{"compound": "bare Cu(111) surface", "system": "reaction [C2H5O]* + Hf(MeCp)2Me(OMe) → Me* + [C2H5O]Hf(MeCp)2(OMe) (Hf(MeCp)2Me(OMe) = methoxo(methyl)bis(methylcyclopentadienyl)hafnium) at a full inhibitor layer of ethanol (bound by EtOH → C2H5O* + ½ H2; 4.7 per nm²), supercell area of 1.48 nm²", "method": "r²SCAN+rVV10", "remark": "an unconfirmed saddle", "Bader charge of the reacting Cu atom at the transition state [e]": 0.25, "Bader charge of the reacting O atom at the transition state [e]": -1.17, "Bader charge of the reacting Hf atom at the transition state [e]": 2.34, "Bader charge of the reacting C atom at the transition state [e]": -0.40}